Simulation summary

Within DFT (LDA), the (100) surface of Ga2Al3As5 in Imm2 (4.1 Å film) (remark: doubtful: it includes the strain energy of another functional's geometry) is found to have a surface formation energy of 0.7 J/m².